A Mn_Fe center in Ba3MgFe2O9 (P-3m1, trigonal) (on 1 of 6 sublattice sites) was studied in r2SCAN, where its total spin moment ms of the cell equals 1 Bohr magnetons and its maximum local spin moment equals 2.453 Bohr magnetons.
The (010) surface of Ti2Pt3 (Cmcm, orthorhombic) (thickness t = 7.1 Å) was studied in MACE-MPA-0 (machine-learned potential), where its surface formation energy equals 1.4 J m-2.
The (100) surface of W2Mo (I4/mmm, tetragonal) (thickness t = 11.0 Å) was studied in HSE03 (remark: doubtful: it includes the strain energy of another functional's geometry), where its surface formation energy equals 4.3 J m-2.
Within r2SCAN+SOC, Zn substituting for Ga in LaPt4CuGa2 (R-3m) (1 in 8) is found to have a density of states within about 0.4 eV of the Fermi energy of 0.415 states/eV per atom.
Within N12, Sn substituting for In (site 6 of 6) in In6Te2Se3S (P3m1) (1 in 18) (remark: doubtful: it includes the strain energy of another functional's geometry) is found to have a substitution energy E_sub of 0.8 eV.
The (110) surface of Ti2MoAl (P4/mmm, tetragonal) (thickness t = 6.8 Å) was studied in r2SCAN+SOC, where its surface formation energy equals 2.3 J m-2.
TiNbAu (P4/nmm) was studied in PET-MAD-S 1.6 (machine-learned potential), where its volume per atom equals 17 Å³/atom.
Within HSE06, a Ge_Si center (site 1 of 2) in Hf2NiSi3 (Fmmm, orthorhombic) (on 1 of 18 sublattice sites) is found to have a density of states within about 0.4 eV of the Fermi energy of 0.192 states/eV per atom.